First-principles data

Q: What does DFT-r2SCAN give for Zn2SnO4 (P4122) with Cl on 6.25% of the O sites (3.1×10²¹ cm⁻³) (periodic array of neutral dopants, site beside 3 Zn and 1 Sn, at the undoped r2SCAN lattice) (remark: not checked against measurements)?
A: The (E_F − E_CBM)_SOC − (E_F − E_CBM)_noSOC for the rigid-band pristine host with the same number of electrons is -0.001 eV.